HfSnO4 (Cmmm), (010) surface, 13.8 Å film; r²SCAN+rVV10; surface energy σ 1.5 J m⁻²
ferroelectric orthorhombic zirconia(100), 8.0 Å slab; MACE-MPA-0 (machine-learned potential) (remark: doubtful: the cells may differ in a second way, such as a distortion that only some of them made, so their differences needn't come from the stated change); surface energy σ 1.0 J m⁻² [measured: ZrO2 (monoclinic, P21/c): mean surface energy 2.9 J/m² (surface enthalpy, hydrated surface, averaged over facets, calorimetry on nanoparticles)]